DFT results

1. C5Si3 [Pm, No. 6]: DFT (PBEsol) (remark: without LO-TO splitting) highest optical phonon frequency at Γ 979 1/cm
2. Y3AgZn3Si2 [P-62m]: PET-OMat-S (machine-learned potential) ΔH_f -0.58 eV per atom
3. SrNbP2O8 [C2/m, No. 12]: r2SCAN meta-GGA (remark: without LO-TO splitting) highest optical phonon frequency at Γ 1198 1/cm
4. SrMgAg2Zn2 [P-3m1, No. 164]: HISS calculated band gap 0.00 eV
5. Mg2NiN2 [Fmmm]: DFT (PBEsol) (remark: doubtful: it relaxed to a cell whose proportions differ from the given one's by over 8%) bulk modulus K 124 GPa
6. NaLaScNbO6 [R3, No. 146]: evGW0@PBEsol calculated band gap 6.37 eV
7. Pd7Li [Fm-3m, No. 225]: GFN1-xTB (tight binding) (remark: without LO-TO splitting) highest optical phonon frequency at Γ 254 1/cm
8. Ba4CaSc3Sb4 [I-42m, No. 121]: DFT (PBEsol) volume per atom 32.6 Å^3/atom
9. Ga3AlN2Sb2 [Cmm2, No. 35]: DFT (PBEsol) volume per atom 18.4 Å^3/atom
10. MnCr2Se4 [P-1], -3% biaxial strain in the (001) plane: DFT (PBEsol) unit cell dimension a 3.465 Å, b-axis lattice constant 6.047 Å, cell parameter along the c axis 6.849 Å, crystal density 6.313 g/cm³, avg. NN distance r_NN 2.469 Å, shortest Mn nearest-neighbour distance 2.537 Å
11. Al7P2As3Sb2 [R3m, No. 160]: PET-MAD-S 1.6 (machine-learned potential) (remark: without LO-TO splitting) highest optical phonon frequency at Γ 445 1/cm
12. BaMgAgGe2 [I-4m2]: r2SCAN meta-GGA e-ph resistivity at 300 K (I ∥ ab) 17.20 μΩ-cm, c-axis electron-phonon resistivity at 300 K 21.02 μΩ-cm, λ_e-ph 0.250, electronic mean free path at T = 300 K 12.91 nm
13. Ge2Si [I-4m2, No. 119], +3% shear strain between [001] and [110]: r2SCAN meta-GGA calculated band gap 0.57 eV
14. Ba3PtO4 [I4/mmm, No. 139]: r2SCAN meta-GGA lowest Γ-point phonon frequency excluding acoustic modes (imaginary reported as negative) 22.55 1/cm, ε_∞ (isotropic average) 5.021, isotropically averaged refractive index n(λ → ∞) 2.241, optical anisotropy Δn (n_e − n_o) -0.208
15. Ge4SSeTe2 [R3m, No. 160], -1.5% biaxial strain in the (0001) plane: r2SCAN meta-GGA (remark: without LO-TO splitting) highest optical phonon frequency at Γ 250 1/cm
16. Mg2YFe2 [I4/mmm, No. 139]: r2SCAN meta-GGA D(E) averaged from about 0.2 eV below to about 0.2 eV above E_F 0.574 states/eV per atom, spin polarisation of the electronic states near the Fermi level -22.22 %, maximum local spin moment 2.473 μB
17. MoCuNi2 [I4/mmm]: PET-OMat-S (machine-learned potential) volume per atom 12.1 Å^3/atom
18. KAgO [P4/nmm, No. 129]: DFT (PBEsol) (remark: without LO-TO splitting) highest optical phonon frequency at Γ 322 1/cm
19. RuRh [Pmmn, No. 59]: HSE06 hybrid DFT volume per atom 13.3 Å^3/atom
20. YAg2Zn2 [I4/mmm, No. 139]: SG4 bulk modulus K 90 GPa
21. SnWMoS6 [Cm]: rVV10 (remark: without LO-TO splitting) highest optical phonon frequency at Γ 398 1/cm
22. Sc3Si5 [P-62m]: MACE-MPA-0 (machine-learned potential) stiffness matrix element C44 81.01 GPa, polycrystalline Poisson's ratio ν (Hill average) 0.215, polycrystalline longitudinal sound velocity 7.229 km s⁻¹, transverse elastic wave velocity in the polycrystal 4.354 km s⁻¹, θ_D from elastic constants 560.0 K
23. LiAlH2 [Cmcm, No. 63]: HSE06 hybrid DFT calculated minimum direct energy gap 0.785 eV
24. MgLa2SiO6 [I4/m, No. 87]: DFT (PBEsol) calculated minimum direct energy gap 3.650 eV